[transition-state theory on rev-vdW-DF2//r2SCAN+rVV10 (no better than guessing on published processes)] clean W(110) vs. a-Si3N4, σ(NH2) = 4.3 nm⁻², σ(NH) = 4.3 nm⁻², initial uptake of HfCl4 after the inhibitor butyltrihydroxysilane (100 Pa; a full layer wherever it stays), p_precursor = 10 Pa (remark: this method missed its lab check on sticking probabilities; first steps on ideal surfaces, not a film's selectivity; one patch of a glass that a learned potential made; the limits are for a further step that takes 1 s or no time; the slab has a lower form; this approach missed its lab check on selectivity; uptake on Si3N4 is rough; uptake on W(110) is rough): lower limit of log10 of the uptake rate on W(110) over that on Si3N4 (150 °C) = -42.3, lower limit of log10 of the uptake rate on W(110) over that on Si3N4 (250 °C) = -34.1, lower limit of log10 of the uptake rate on W(110) over that on Si3N4 (350 °C) = -28.6, upper limit of log10 of the uptake rate on W(110) over that on Si3N4 (150 °C) = -21.8, upper limit of log10 of the uptake rate on W(110) over that on Si3N4 (250 °C) = -17.6, upper limit of log10 of the uptake rate on W(110) over that on Si3N4 (350 °C) = -14.7